Computed values

InScO3 (space group R32); MACE-MPA-0 (machine-learned potential); shear modulus (Hill average): 68.54 GPa; Young's modulus (Hill average): 179.9 GPa; elastic constant C11: 270.1 GPa; elastic constant C12: 133.6 GPa; elastic constant C13: 104.8 GPa; elastic constant C33: 226.3 GPa
RbBi2 (space group Fd-3m); PET-OMat-S (machine-learned potential); shear modulus (Hill average): 13.25 GPa; Young's modulus (Hill average): 34.76 GPa; elastic constant C11: 47.08 GPa; elastic constant C12: 22.62 GPa; elastic constant C44: 13.98 GPa; Poisson's ratio (Hill average): 0.312
ordered Si<sub>2.5</sub>Ge<sub>0.5</sub>C<sub>2</sub> (space group I-4); PET-OMAD-S+D3(BJ) (machine-learned potential); shear modulus (Hill average): 102.8 GPa; Young's modulus (Hill average): 259.5 GPa; elastic constant C11: 302.4 GPa; elastic constant C12: 118.1 GPa; elastic constant C13: 132.7 GPa; elastic constant C33: 265.6 GPa
KLaZr<sub>2</sub>O<sub>6</sub> (space group P4/mmm); MACE-MPA-0 (machine-learned potential); shear modulus (Hill average): 79.35 GPa; Young's modulus (Hill average): 205.0 GPa; elastic constant C11: 291.8 GPa; elastic constant C12: 82.65 GPa; elastic constant C13: 99.61 GPa; elastic constant C33: 334.3 GPa
open-framework silicon (Si24) (space group Cmcm); DFT (r2SCAN); shear modulus (Hill average): 52.85 GPa; Young's modulus (Hill average): 131.3 GPa; Poisson's ratio (Hill average): 0.242; Vickers hardness (empirical estimate): 7.981 GPa; longitudinal speed of sound in a polycrystal: 8.495 km/s [measured: Si (Fd-3m): shear modulus = 68.9 GPa, Young's modulus = 165 GPa (single crystal, whisker), Vickers hardness = 1100 kgf/mm², longitudinal speed of sound = 9.101 km/s; Si (diamond, Fd-3m): Poisson's ratio = 0.22 (single crystal)]
tetragonal zirconium dioxide; DFT (r2SCAN); shear modulus (Hill average): 75.04 GPa; Young's modulus (Hill average): 199.3 GPa; elastic constant C11: 379.8 GPa; elastic constant C12: 228.5 GPa; elastic constant C13: 66.96 GPa [measured: Young's modulus = 200 GPa (TZP ceramic); ZrO2 (monoclinic, P21/c): shear modulus = 96.5 GPa]
Sc<sub>2</sub>AuCdGe<sub>2</sub> (space group Pmm2); MACE-MPA-0 (machine-learned potential); shear modulus (Hill average): 31.36 GPa; Young's modulus (Hill average): 83.83 GPa; Poisson's ratio (Hill average): 0.337; longitudinal speed of sound in a polycrystal: 4.072 km/s; transverse speed of sound in a polycrystal: 2.021 km/s; elastic Debye temperature: 250.3 K
Co<sub>3</sub>IrSi<sub>4</sub> (space group R3); PET-OMat-S (machine-learned potential); shear modulus (Hill average): 96.26 GPa; Young's modulus (Hill average): 252.1 GPa; elastic constant C11: 343.0 GPa; elastic constant C12: 156.9 GPa; elastic constant C13: 147.3 GPa; elastic constant C33: 396.4 GPa
copper; EAM (force field); shear modulus (Hill average): 47.96 GPa; Young's modulus (Hill average): 128.9 GPa; elastic constant C11: 170.0 GPa; elastic constant C12: 121.8 GPa; elastic constant C44: 75.80 GPa [measured: shear modulus = 46 GPa (99.90% pure), Young's modulus = 123 GPa (approximate value), C11 = 168 GPa (fcc, single crystal), C12 = 122.1 GPa (fcc), C44 = 75 GPa (from elastic measurements)]
Sn<sub>5</sub>Si<sub>9</sub> (space group R3m); PET-OMAD-S (machine-learned potential); shear modulus (Hill average): 30.76 GPa; Young's modulus (Hill average): 79.25 GPa; elastic constant C11: 104.0 GPa; elastic constant C12: 41.73 GPa; elastic constant C13: 36.82 GPa; elastic constant C33: 123.9 GPa
Al<sub>3</sub>As<sub>2</sub>Sb (space group P3m1); SevenNet-0+D3(BJ) (machine-learned potential); shear modulus (Hill average): 22.34 GPa; Young's modulus (Hill average): 59.90 GPa; elastic constant C11: 96.45 GPa; elastic constant C12: 47.74 GPa; elastic constant C13: 40.83 GPa; elastic constant C33: 111.6 GPa
InCrCN (space group P4/mmm); SevenNet-0 (machine-learned potential); shear modulus (Hill average): 65.23 GPa; Young's modulus (Hill average): 176.2 GPa; elastic constant C11: 295.6 GPa; elastic constant C12: 130.5 GPa; elastic constant C13: 131.2 GPa; elastic constant C33: 406.8 GPa
ZnHgAsBr (space group P3m1); SevenNet-l3i5 (machine-learned potential); shear modulus (Hill average): 7.79 GPa; Young's modulus (Hill average): 20.12 GPa; elastic constant C11: 48.04 GPa; elastic constant C12: 21.04 GPa; elastic constant C13: 7.70 GPa; elastic constant C33: 12.76 GPa
Nb<sub>2</sub>HfN<sub>3</sub> (space group C2/m); PET-MAD-S 1.6 (machine-learned potential); shear modulus (Hill average): 117.6 GPa; Young's modulus (Hill average): 304.7 GPa; Poisson's ratio (Hill average): 0.295; longitudinal speed of sound in a polycrystal: 6.315 km/s; transverse speed of sound in a polycrystal: 3.402 km/s; elastic Debye temperature: 507.4 K
ordered In<sub>0.4</sub>Ga<sub>0.6</sub>P<sub>0.8</sub>As<sub>0.2</sub> (space group Imm2); PET-OMat-S+D3(BJ) (machine-learned potential); shear modulus (Hill average): 37.75 GPa; Young's modulus (Hill average): 96.09 GPa
Pd3Ag (space group I4/mmm); MACE-MPA-0 (machine-learned potential); shear modulus (Hill average): 42.55 GPa; Young's modulus (Hill average): 114.8 GPa; elastic constant C11: 154.0 GPa; elastic constant C12: 116.4 GPa; elastic constant C13: 110.0 GPa; elastic constant C33: 160.2 GPa
In2SeS (space group P-6m2); PET-OMat-S+D3(BJ) (machine-learned potential); shear modulus (Hill average): 14.79 GPa; Young's modulus (Hill average): 37.82 GPa; elastic constant C11: 73.36 GPa; elastic constant C12: 23.41 GPa; elastic constant C13: 12.39 GPa; elastic constant C33: 34.33 GPa
Ca1 Cd4 Sb4 Ti1 (space group P2/m, monoclinic); MACE-MPA-0 (machine-learned potential); shear modulus (Hill average): 12.04 GPa; Young's modulus (Hill average): 33.03 GPa
CoSc<sub>2</sub>SnO<sub>6</sub> (space group P-6m2); MACE-MPA-0 (machine-learned potential); shear modulus (Hill average): 36.10 GPa; Young's modulus (Hill average): 100.4 GPa; elastic constant C11: 203.1 GPa; elastic constant C12: 168.3 GPa; elastic constant C13: 117.6 GPa; elastic constant C33: 182.9 GPa
FePd2Ni3 (space group P4mm); MACE-MPA-0 (machine-learned potential); shear modulus (Hill average): 74.98 GPa; Young's modulus (Hill average): 197.6 GPa; elastic constant C11: 291.5 GPa; elastic constant C12: 97.57 GPa; elastic constant C13: 158.1 GPa; elastic constant C33: 216.8 GPa
LiSrNb<sub>2</sub>O<sub>6</sub> (space group Cmmm); MACE-MPA-0 (machine-learned potential); shear modulus (Hill average): 80.62 GPa; Young's modulus (Hill average): 205.9 GPa; Poisson's ratio (Hill average): 0.277; longitudinal speed of sound in a polycrystal: 7.322 km/s; transverse speed of sound in a polycrystal: 4.067 km/s; elastic Debye temperature: 576.1 K
magnesium selenate (space group Cmcm), on the lattice of MnSeO4; DFT (PBEsol); shear modulus (Hill average): 34.96 GPa; Young's modulus (Hill average): 82.98 GPa; Poisson's ratio (Hill average): 0.187; longitudinal speed of sound in a polycrystal: 5.052 km/s; transverse speed of sound in a polycrystal: 3.135 km/s
K<sub>2</sub>SnWO<sub>6</sub> (space group Fm-3m); PET-OMat-S (machine-learned potential); shear modulus (Hill average): 96.95 GPa; Young's modulus (Hill average): 240.3 GPa; Poisson's ratio (Hill average): 0.239; longitudinal speed of sound in a polycrystal: 6.877 km/s; transverse speed of sound in a polycrystal: 4.026 km/s; elastic Debye temperature: 561.9 K
ordered MgSe<sub>0.8</sub>Te<sub>0.2</sub> (space group I-4m2); PET-MAD-S 1.6 (machine-learned potential); shear modulus (Hill average): 16.98 GPa; Young's modulus (Hill average): 45.23 GPa; elastic constant C11: 72.86 GPa; elastic constant C12: 24.08 GPa; elastic constant C13: 38.56 GPa; elastic constant C33: 56.11 GPa